{"compound": "PdPt₃GeSi", "space_group": "#51", "method": "MACE-MPA-0 (machine-learned potential)", "bulk modulus K [GPa]": 182}